First-principles data

the reaction SiClN(CH3)2* → N(CH3)2* + SiCl* on Sc/Si-terminated ScSi(010) (axes c < a < b)
functional: r2SCAN+rVV10//rev-vdW-DF2
remark: the same calculation in rev-vdW-DF2 missed its lab check; further bonds break past the saddle
intrinsic activation energy of the surface step, from the adsorbed reactant: 0.70 eV